Calculations on the mean line of the regular Si atoms inside the Si in a stack of HfSiO<sub>4</sub> layer on the (001) surface of silicon with HSE06 ΔSCF (remark: one small model of the interface) yield a core-level Si 2p binding energy (from the valence band maximum of Si, calibrated to one measured line) of 99.15 eV.